Calculated properties

1. rock-salt HfC (Fm-3m), +1% uniaxial strain along [110]: PET-OMat-S (machine-learned potential) lowest zone-centre optic mode frequency (negative when imaginary) 351.1 cm^-1